Simulation summary

We ran GGA-PBEsol on a neutral vacancy on the In sublattice (site 2 of 4) in tetragonal Ca-La-In compound CaLa2In9 (space group P4/mmm) (24-site supercell, all Δμ = 0 relative to the elemental phases) and found that its formation enthalpy is 1.52 eV.
We ran LDA on an atomically thin sheet of rhombohedral Mo4Se7S (space group R3m) (2-layer) (remark: doubtful) and found that its conduction band minimum below the vacuum level is 3.93 eV.